Simulation summary

HSE06 run on La2YIn3SeS5 in No. 8 finished: ΔH_mix relative to La2YIn3S6 (C2/m) and La2YIn3Se6 (C2/m) = -1.852 meV atom⁻¹